HSE06 + SOC run on AuYO3 (No. 57), n-type carriers finished: thermopower S with 1e+18 carriers/cm³ at room temperature = -734 μV/K, thermopower S with 1e+19 carriers/cm³ at room temperature = -535 μV/K, thermopower S with 1e+20 carriers/cm³ at room temperature = -337 μV/K, thermopower S with 1e+21 carriers/cm³ at room temperature = -141 μV/K